* Cr5Ir (space group P4/mmm), Ni substituting for Ir, 1 in 4: PBEsol+DMFT long-time d-shell moment in the paramagnet (maximum over sites) 1.081 Bohr magnetons, maximum short-time (τ = 0) d-shell moment 2.353 Bohr magnetons
* HfTi$_{2}$N(100) (space group Cmmm), 9.1 Å thick: MACE-MPA-0 (machine-learned potential) surface energy 1.6 J/m²
* ordered AgTe$_{0.5}$S$_{0.5}$ (space group Cmc2$_{1}$), V$_{Ag}^{0}$ defect (next to 3 Ag, 1 S and 2 Te), 32-site supercell, all Δμ = 0 relative to the elemental phases: PET-OMAD-S (machine-learned potential) E$_{form}$ 0.0 eV
* Sn$_{2}$GeSi$_{11}$ (space group Cm), V$_{Si}^{0}$ defect (site 11 of 11), simulation box of 42 atoms: r2SCAN meta-GGA (remark: doubtful: the moment doesn't fit the electron count, so bands are partly filled on this k-mesh) total magnetization of the cell 1.295 Bohr magnetons, highest spin magnetic moment among all atomic sites 0.106 Bohr magnetons
* RbCrSe$_{2}$ (space group R3m), V$_{Se}^{0}$ defect (site 2 of 2), simulation box of 28 atoms: SCAN+rVV10 total magnetization of the cell 23 Bohr magnetons, highest spin magnetic moment among all atomic sites 3.542 Bohr magnetons
* K2LaYO4 (space group P2/m), Rb substituting for K (site 2 of 2), 1 in 8: DFT-LDA calculated maximum gap around the Fermi energy 3.384 eV, calculated energy gap between occupied and unoccupied states 3.384 eV
* ordered Hf$_{0.75}$Zr$_{0.25}$N (space group P$\bar{6}$m2), V$_{Zr}^{0}$ defect, 32-site supercell, all Δμ = 0 relative to the elemental phases: DFT (PBEsol) E$_{form}$ 4.4 eV
* B2 VRu: DFT (PBEsol) density of states N(E) averaged over approximately E$_{F}$ ± 0.4 eV 1.643 states/eV per atom